[GFN1-xTB (tight binding)] SnGeSi₄ (#44), -0.75% isotropic strain within the (001) plane: strain-induced change in total energy = 0.893 meV per atom, mean in-plane stress σ_∥ (positive = tensile) = -0.804 GPa
[GW (G0W0@PBE)] CdZrCSe (#156), +2% uniaxial deformation along [0001]: computed band-gap energy = 1.39 eV
[MACE-MPA-0 (machine-learned potential)] Sr₂BiNbO₆ (#87), under 2.5 GPa pressure: cell volume per atom = 15.1 Å3/atom
[DFT-PBEsol] Na2CoAlO4 (C2/m), -0.8% uniaxial strain along [001]: cell volume per atom = 9.3 Å3/atom
[DFT (LDA)] GaAl₃N₄ (#156), +0.8% uniaxial deformation along [0001] (remark: without LO-TO splitting): highest Γ-point phonon frequency = 819 cm⁻¹
[PBE+U] Cs₃TbV₂O₈ (#11): E_f = -2.72 eV per atom
[PBEsol+SOC] ScCd (#221), lattice fixed to that of ScAg: computed band-gap energy = 0.00 eV
[GW (G0W0@PBEsol)] MgTe (Fm-3m), -2% uniaxial strain along [111]: computed band-gap energy = 1.03 eV [experimental value: unstrained MgTe (phase not stated): band gap = 3.5 eV (approximate value)]
[DFT-r2SCAN] Ga₂Al₃P₄As (#160): computed band-gap energy = 1.73 eV
[DFT-PBE] FeZnSSe (#8), +2.4% isotropic strain within the (001) plane: longest S bond length in the first coordination shell = 2.388 Å, perpendicular strain ε_⊥ along the (001) normal = -1.591 %
[PBE+D3(BJ)] GaSb, sheet (remark: without LO-TO splitting): highest Γ-point phonon frequency = 255 cm⁻¹
[SevenNet-l3i5 (machine-learned potential)] 2H-carborundum, -0.5% uniaxial deformation along [112̄0]: wavenumber of the lowest-lying optical phonon at the Brillouin zone centre (negative if imaginary) = 236.0 cm⁻¹